DFT results

Be2Zn2TeS3 (Cm)
functional: HLE17
average electron effective mass: 0.32 mₑ

rhombohedral Cs2K2ZnBi2 (R-3m, rhombohedral)
functional: r2SCAN meta-GGA
average electron effective mass: 0.23 mₑ